We ran ωB97X-D3(BJ) on gaseous TaF4(OiPr)⁺ (doublet, cation of: tetrafluoro(isopropoxo)tantalum) and found that its shortest Ta-F distance (center to ligand) is 1.827 Å, its longest Ta-F distance (center to ligand) is 1.840 Å, its Ta-O distance is 2.110 Å, its smallest F-Ta-F angle is 94 degrees, its largest F-Ta-F angle is 122 degrees and its smallest F-Ta-O angle is 83 degrees.
When gaseous TaF5(CO) is calculated with PBE0-D3(BJ), the shortest Ta-F distance (centre to ligand) is 1.834 Å, the longest Ta-F distance (centre to ligand) is 1.873 Å, the Ta-C distance (centre to ligand) is 2.504 Å, the intrinsic atomic orbital charge on the central Ta is 2.17 e and the Bader charge on the central Ta is 3.25 e.
We ran ωB97X-D3(BJ) on gaseous TaF4(OH) (name: tetrafluoro(hydroxo)tantalum) and found that its shortest Ta-F distance (center to ligand) is 1.862 Å, its longest Ta-F distance (center to ligand) is 1.893 Å, its Ta-O distance is 1.874 Å, its smallest F-Ta-F angle is 89 degrees, its largest F-Ta-F angle is 178 degrees and its smallest F-Ta-O angle is 91 degrees.